Task: estimate the r2SCAN+rVV10 result for C₁₀H₇F₂N₃O in No. 2.
Answer: elastic tensor component C44 7.4 GPa, elastic tensor component C55 9.5 GPa, elastic tensor component C66 6.8 GPa, elastic tensor component C14 -0.6 GPa, elastic tensor component C15 2.9 GPa and elastic tensor component C16 -1.0 GPa

Q: What does r2SCAN meta-GGA give for Ta₆VAl in No. 200?
A: The elastic tensor component C11 is 309 GPa, the elastic tensor component C12 is 125 GPa and the elastic tensor component C44 is 70.3 GPa.

Task: estimate the r2SCAN meta-GGA result for Re₃HS₄ in No. 12.
Answer: volume 20 Å3/atom

Q: What does r2SCAN meta-GGA give for Sr₂MgWN₄ in No. 59?
A: The bandgap pressure coefficient αP is 20.5 meV/GPa, the calculated slope of Eg versus the natural logarithm of volume is -2.00 eV, the calculated direct band gap deformation potential ∂Eg,dir/∂ln V is -2.27 eV and the bulk modulus is 97.2 GPa.